First-principles data

At the DD-PBE0 on HSE06 geometries level, the cobalt interstitial complexed with germanium at a substitutional site (Co_i–Ge_Si) in c-Si (charge +1, spin 1, about C2v symmetry, nucleus: Si with 3 Si at 2.35 Å and 1 Ge at 2.39 Å, 4.58 Å from the atom with the most spin, mean of 2 alike) shows a spin density integrated over the atom's Voronoi cell of 0.010 electrons.
At the r2SCAN on HSE06 geometries level, Zr on Si's site in beta-Si3N4 in P63/m (charge -1, spin 1/2, about Cs symmetry, nucleus: Si with 4 N at 1.65 to 1.75 Å, 3.06 Å from the atom with the most spin, mean of 2 alike) shows a spin density integrated over the atom's Voronoi cell of 0.013 electrons.
At the HSE level, the oxygen self-interstitial complexed with a silicon atom occupying a hafnium lattice site (O_i–Si_Hf) in monoclinic HfO2 (charge -1, spin 1/2, about C1 symmetry, nucleus: Hf with 7 O at 2.06 to 2.20 Å, 2.14 Å from the atom with the most spin) (remark: this charge is never the stable one) shows a spin density integrated over the atom's Voronoi cell of -0.001 electrons and a d contribution to the site's PAW-sphere spin magnetisation of -0.002 electrons.
At the r2SCAN on HSE06 geometries level, an oxygen atom occupying a carbon lattice site complexed with a boron atom occupying a silicon lattice site (OC–BSi) in 4H-SiC in P63mc (4H polytype, charge 0, spin 1/2, on the hexagonal site of C and the quasi-cubic site of Si, about Cs symmetry, nucleus: Si with 4 C at 1.88 to 1.90 Å, 2.64 Å from the atom with the most spin, mean of 2 alike) shows a spin density integrated over the atom's Voronoi cell of 0.034 electrons.
At the HSE level, Al on Si's site in α-quartz SiO2 in P3221 (charge +1, spin 1, about C2 symmetry, nucleus: Si with 4 O at 1.59 to 1.69 Å, 1.69 Å from the atom with the most spin, mean of 2 alike) (remark: HSE06, which gave the structure, may spread the hole too far) shows a spin density integrated over the atom's Voronoi cell of -0.015 electrons, a s contribution to the site's PAW-sphere spin magnetisation of -0.003 electrons, a l = 1 component of the spin population in the atom's PAW sphere of -0.010 electrons and a d contribution to the site's PAW-sphere spin magnetisation of -0.005 electrons.